{"formula": "uncovered Cu(111) compared with hydroxyl-covered monoclinic ZrO2(-111), bridging OH density 4.5 nm⁻²", "case": "initial uptake of trichloro(cyclopentadienyl)hafnium with no inhibitor, precursor at 10 Pa", "xc": "transition-state theory on optB88-vdW//r²SCAN+rVV10 (no better than guessing on published processes)", "remark": "r2SCAN+rVV10 missed its lab check on sticking probabilities; first steps on ideal surfaces, not a film's selectivity; the limits are for a further step that takes 1 s or no time; this approach missed its lab check on selectivity; uptake on ZrO2 may be too high", "lower limit of log10 of the uptake-rate ratio Cu(111)/ZrO2 at 150 °C": -8.9, "lower limit of log10 of the uptake-rate ratio Cu(111)/ZrO2 at 250 °C": -10.6, "lower limit of log10 of the uptake-rate ratio Cu(111)/ZrO2 at 350 °C": -11.7, "maximum log10 ratio of uptake rates, Cu(111) over ZrO2, at 150 °C (upper bound)": 0.0, "maximum log10 ratio of uptake rates, Cu(111) over ZrO2, at 250 °C (upper bound)": -0.3, "maximum log10 ratio of uptake rates, Cu(111) over ZrO2, at 350 °C (upper bound)": -0.8}